monolayer Bi2Te3 stacked on monolayer GaSe
functional: r2SCAN+rVV10
interlayer binding energy: 12.7 meV Å⁻²
interfacial distance: 3.61 Å
interface dipole Δ: 0.0416 eV